Cu₇Ag (space group P6̄m2) by SCAN (remark: doubtful: it includes the strain energy of another functional's geometry) -> enthalpy of mixing ΔH_mix with respect to pure P63/mmc silver and P63/mmc copper 59.55 meV/atom
CuAg (space group Pmma) by SCAN (remark: doubtful: it includes the strain energy of another functional's geometry) -> enthalpy of mixing ΔH_mix with respect to pure P63/mmc silver and P63/mmc copper 107.5 meV/atom